Simulation summary

Q: What does PBEsol on HSE06 geometries give for the Be–H complex (Be_Al–H_i) in AlN (charge -1, spin 1/2, about Cs symmetry, nucleus: Al with 4 N at 1.90 to 1.92 Å and 1 H at 1.94 Å, 1.94 Å from the atom with the most spin, mean of 2 alike) (remark: this charge is never the stable one; the isotropic part lacks core polarization)?
A: The isotropic ²⁷Al HFCC is -3.50 MHz and the ²⁷Al anisotropic hyperfine constant b (A∥ = a + 2b) is 2.02 MHz.